Calculated properties

HSE06-D3(BJ)//r2SCAN+rVV10 with a CCSD(T) cluster correction predicts that the etch step (*O)2SiCl2 + HCl(g) + H2O(g) → (*O)SiCl3 + *OH + H2O(g) (HCl breaking the Si-O back bond, with H2O as the proton's relay; once the site has reacted with 1 HCl) on amorphous SiO2 surface with a coverage of 4.1 OH/nm² (central Si with r(Si–O) = 1.60, 1.61 Å and r(Si–Cl) = 2.02, 2.04 Å before reaction, scissile bond 1.61 Å, A_cell = 1.45 nm²) (remark: r2SCAN+rVV10 missed its lab check on barriers; a proton is already shared or passed in the adsorbed state; one patch of a glass that a learned potential made; one site of one small amorphous model; the surface is metastable, as it has a lower form) has an E(TS) − E(adsorbed reactants) of 1.08 eV and an overall Ea (max. rise from any state to a later one, incl. desorption) of 1.08 eV.